crystal & system & method & remark & d$_{min}$(Ir–Al), adsorbate Ir to surface Al [Å] & shortest Ir_ads–Ir_surf distance [Å] & d$_{min}$(C–Ir), adsorbate C to surface Ir [Å] & d$_{min}$(Cl–Ir), adsorbate Cl to surface Ir [Å] & d$_{min}$(Cl–Al), adsorbate Cl to surface Al [Å] & maximum Ir-C bond length within the adsorbate [Å] \\
\hline
IrCl(CO)$_3$ on the Al/Ir-terminated (110) surface of IrAl at an initial H coverage of 7.8 atoms nm⁻² & in-plane cell area 1.02 nm² & rev-vdW-DF2 & a bond is so stretched that an adsorbate may be little more than its pieces; an adsorbed state may be short-lived & 2.61 & 2.80 & 2.05 & 2.52 & 2.57 & 2.02 \\